{"formula": "(2×1)-reconstructed silicon (100) surface with one chlorine atom bonded to each dimer atom", "case": "one impact of a neutral 35 eV Ar atom, incident along the normal, aimed at a point 0.1 Å from the highest atom, which is Cl, on a line that passes 0.10 Å from Cl 1.9 Å above the top and 0.67 Å from Si at the top, slab at 0 K", "xc": "r²SCAN molecular dynamics", "remark": "not checked against measurements; one trajectory, not a mean", "Ar kinetic energy after reflection [eV]": 0.48, "scattered Ar energy normalized to its incident energy [%]": 1.4, "off-normal exit angle of the reflected Ar projectile [deg]": 38, "total scattering angle of reflected Ar with respect to the incident beam direction [deg]": 142}
{"formula": "oxidative attack of aqueous HO₂⁻ on the Si–H bond of SiHF₂-H", "case": "stepwise oxidative pathway, 1 M etchant, 3 added explicit waters", "xc": "ωB97M-V/SMD//B3LYP-D4", "remark": "this method missed its lab check; the change with temperature is unreliable; probably too high, as this functional overestimates saddles with a long O-O bond", "overall free-energy barrier ΔG‡ (80 °C, largest climb from the reactants or any earlier minimum) [kJ/mol]": 82.5, "per-bond log10 TST rate (rate in s⁻¹) for 1 M etchant at T = 80 °C": 0.7}
{"formula": "gaseous CF3SO3H", "case": "name: trifluoromethanesulfonic acid", "xc": "r²SCAN-D4//ωB97X-D3(BJ)", "remark": "not checked against measurements", "AEA to a weakly bound anionic complex of fragments [eV]": 1.84, "anion VDE (anion is a weakly bound complex of fragments) [eV]": 5.02}
{"formula": "hydroxyl-terminated m-HfO₂ (1̄11), 2.3 terminal plus 2.3 bridging OH per nm², at a HF coverage of 0.8 per nm²", "case": "removal of one surface atom as H2O(g), surface unit cell of 1.31 nm²", "xc": "rev-vdW-DF2//r²SCAN+rVV10", "remark": "not checked against measurements; an upper bound", "removal energy at the easiest site found, with any ligands taken from the surface [eV]": 1.31}
{"formula": "bare TiN(100) versus amorphous Al₂O₃ with 7.2 OH per nm²", "case": "initial uptake of MoO2Cl2 after the inhibitor ethanethiol (100 Pa; a full layer wherever it stays), under 10 Pa of precursor", "xc": "transition-state theory on optB88-vdW//r²SCAN+rVV10 (no better than guessing on published processes)", "remark": "r2SCAN+rVV10 missed its lab check on sticking probabilities; first steps on ideal surfaces, not a film's selectivity; one patch of a glass that a learned potential made; the limits are for a further step that takes 1 s or no time; the slab has a lower form; this approach missed its lab check on selectivity; uptake on TiN(100) is rough", "log₁₀ of uptake rate on TiN(100) over Al₂O₃ (lower limit, 250 °C)": -0.2, "log10 of the TiN(100)/Al₂O₃ uptake rate ratio, upper limit, at 250 °C": 10.9}
{"formula": "AlOs", "sg": "Pm3̄m", "case": "Cl in an interstitial position, Cl at its preferred site, with 2 Al and 4 Os in its coordination shell", "xc": "DFT-r2SCAN", "energy quantum of the softest of the three localised chlorine vibrations with the host held fixed [meV]": 45, "ħω_2 of Cl in the frozen host (ω1 ≤ ω2 ≤ ω3) [meV]": 45, "highest vibrational mode energy ħω of Cl (host atoms fixed) [meV]": 47}
{"formula": "gaseous LaS", "case": "name: lanthanum monosulfide", "xc": "ωB97M-V//ωB97X-D3(BJ)", "cation relaxation energy (E_relaxed − E_neutral geometry) [eV]": -0.06, "negative-ion energy change on relaxing from the neutral's geometry [eV]": -0.02}
{"formula": "amorphous SiO₂ surface at a coverage of 4.1 OH per nm²", "case": "Si atom (in C2H7NSi; bonded to H and N, and to 2 O of the surface) of the adsorbed product of the step O-H* + O-SiH(NMe2)2* → (O)2SiH(NMe2)* + HNMe2 (earlier: SiH(NMe2)3 binds at O-H and loses NMe2 as HNMe2), surface coverage 0.69 nm⁻²", "xc": "r²SCAN ΔSCF on r²SCAN+rVV10 geometries", "remark": "its lab check passed, but had no case like this; one small patch, and a learned potential made the glass; the surface is metastable, as it has a lower form; the product may have lower forms", "Si 2p3/2 binding energy (referenced to the vacuum level of the adsorbate-free surface, calibrated to one measured line) [eV]": 107.79, "Si 2p3/2 binding energy shift relative to the substrate peak [eV]": -1.07, "Si 2p3/2 initial-state shift vs. the substrate line [eV]": -0.98, "relaxation contribution to the Si 2p3/2 chemical shift with respect to the substrate peak [eV]": -0.09}